Computed values

Compound & Symmetry & Case & Method & Remark & d$_{min}$(Cu–Cu) at peak stress (neighbor pairs of the unstrained lattice) [Å] & Maximum Cu-Cu distance at maximum stress among pairs that are neighbors at zero strain [Å] \\
\hline
Cu & Fm$\bar{3}$m & constant hydrostatic P = 4 GPa, tension ∥ [111], other σ$_{ij}$ relaxed, σ and ε referenced to the state under P alone & DFT-r2SCAN & past the first instability in r2SCAN & 2.43 & 2.87 \\